First-principles data

Crystal, Space group, System, Functional, Surface energy per unit area [J m-2]
InAlO3, P63/mmc, "(10-10)-oriented surface, 5.6 Å thick layer", r2SCAN+rVV10, 1.21
TaAg, P4/nmm, "(001)-oriented surface, 6.0 Å thick layer", PBEsol, 4.29
Pb3C2Ge, P3m1, "(11-20)-oriented surface, 4.0 Å thick layer", PBE, 0.48
La2OS2, Pnma, "(010)-oriented surface, 8.1 Å thick layer", SevenNet-l3i5 (machine-learned potential), 0.83